Computed values

According to N12-SX, a freestanding sheet of Hf2ZrS4Se2 has a CBM depth below vacuum of 4.76 eV. According to HSE03, the (010) surface of AuAlS2 (space group P2/c) (7.1 Å film) has a CBM depth below vacuum of 3.42 eV.